Tricarbonyl(trimethylenemethane)ruthenium adsorbed on a full inhibitor layer of (dimethylamino)trimethylsilane (bound by SiMe3(NMe2) → SiC3H9* + C2H6N*; 0.7 per nm²) on dried non-crystalline SiO2 featuring exposed, strained Si sites and free OH groups at an areal density of 1.4 nm⁻² (surface cell area 1.45 nm²) was studied in transition-state theory on optB88-vdW//r²SCAN+rVV10 (remark: not checked against measurements; one patch of a glass that a learned potential made; the slab has a lower form; with estimated vibrations), where its Arrhenius activation energy of molecular desorption (250 °C) equals 0.83 eV, its log10 of the rate constant of molecular desorption in s⁻¹ (150 °C) equals 7.7, its log10 of the rate constant of molecular desorption in s⁻¹ (250 °C) equals 9.6 and its log10 of the rate constant of molecular desorption in s⁻¹ (350 °C) equals 10.9.

Trimethylaluminium adsorbed on a full inhibitor layer of butanethiol (bound by BuSH → C4H9S* + ½ H2; 6.1 per nm²), less one molecule per cell, on bare W(110) surface (surface cell area 1.48 nm²) was studied in r²SCAN+rVV10 (remark: not checked against measurements; the reference layer relaxed to a lower form), where its molecular adsorption energy (negative if bound) equals -0.43 eV.

Within optB88-vdW//r²SCAN+rVV10, tris(acetylacetonato)iridium adsorbed on bare Ru(0001) surface (surface cell area 1.57 nm²) (remark: not checked against measurements; crowded by its periodic images; the adsorbed molecule has a nearly broken bond) is found to have a molecular adsorption energy (negative if bound) of -3.34 eV.

The reaction Ru(dmpd)2 → Ru(dmpd)* + dmpd* (Ru(dmpd)2 = bis(2,4-dimethylpentadienyl)ruthenium) on bare Pt(111) (1.07 nm² cell) was studied in optB88-vdW//r²SCAN+rVV10 (remark: r2SCAN+rVV10 missed its lab check on barriers; a higher saddle may lie on the way; an unconfirmed saddle; its electronic state is in doubt), where its transition-state energy (relative to the separated reactants) equals -0.85 eV.

Within transition-state theory on rev-vdW-DF2//r²SCAN+rVV10, the reaction [CH2O3S]H* + RuO4 → [CH2O3S]ORuO2(OH)* at a full inhibitor layer of methanesulfonic acid (bound by MeSO3H → CH3SO3* + ½ H2; 5.6 per nm²) on clean (100) surface of TiN (at a gas pressure of 10 Pa, in a 1.78 nm² simulation cell) (remark: not checked against measurements; an unconfirmed saddle; its electronic state is in doubt; the adsorbed precursor is ionized, so this holds only at about one per cell; with estimated vibrations) is found to have a log10 of the net rate per site in s⁻¹, ignoring competing reactions (150 °C) of -13.0, a log10 of the net rate per site in s⁻¹, ignoring competing reactions (250 °C) of -10.6 and a log10 of the net rate per site in s⁻¹, ignoring competing reactions (350 °C) of -9.1.

Within RPBE//r²SCAN+rVV10, the reaction Ru(EtCp)2 → Ru(EtCp)* + EtCp* (Ru(EtCp)2 = bis(ethylcyclopentadienyl)ruthenium) on adsorbate-free (010) face of NiSi (Miller indices referred to the Pnma cell with b shortest) (surface cell area 1.13 nm²) (remark: r2SCAN+rVV10 missed its lab check on barriers; a higher saddle may lie on the way; crowded by its periodic images; the slab has a lower form) is found to have a transition-state energy (relative to the separated reactants) of 0.68 eV.

Within r²SCAN+rVV10, the reaction Ru(C6H6)(chd·H)* + H2 → Ru(chd·H)(H2)* + C6H6 (with the co-reactant's H-H bond parted) on a-Al2O3 at 7.2 OH nm⁻² with surface-bound O-Ru(C6H6)(chd·H)* from the Ru(C6H6)(chd) + O-H* step that moves H onto chd (surface cell area 1.11 nm²) (remark: not checked against measurements; a higher saddle may lie on the way; a lower path may exist; one patch of a glass that a learned potential made; the slab has a lower form) is found to have an activation barrier (from the adsorbed state) of 0.96 eV and a transition-state energy (relative to the separated reactants) of 0.84 eV.

Within transition-state theory on ωB97M-V//r²SCAN+rVV10, the reaction Si-H* + Ru(dmbd)(CO)3 → Si-Ru(CO)3(dmbd·H)* (Ru(dmbd)(CO)3 = tricarbonyl(2,3-dimethylbutadiene)ruthenium) on (2×1)-reconstructed Si(100) with each dimer capped by one NH2 and one H (NH2 groups all on the same side of the row) (at a gas pressure of 10 Pa, in a 1.18 nm² simulation cell) (remark: r2SCAN+rVV10 missed its lab check on sticking probabilities; the saddle may be that of another motion; with estimated vibrations) is found to have a log10 of the rate constant of the reaction from the adsorbed state in s⁻¹ (250 °C) of -3.9.